According to rev-vdW-DF2//r²SCAN+rVV10, the etch step (*Si)SiF3 + HF(g) → *SiH + SiF4(g) (HF breaking the last Si-Si back bond; once the site has reacted with 2 HF) on Si(111), with one H on each top Si atom (1.15 nm² cell) (remark: not checked against measurements) has an energy of adsorption before the reaction step (negative if bound) of -0.21 eV, an overall reaction energy, separated reactants to separated products of -1.59 eV, a final-state energy before desorption, relative to the separated reactants of -1.83 eV and an E_des(product) of 0.24 eV.